DFT results

## LiCu3Si2O6 in C2/m
HSE06 results
cell volume per atom: 9.3 Å3/atom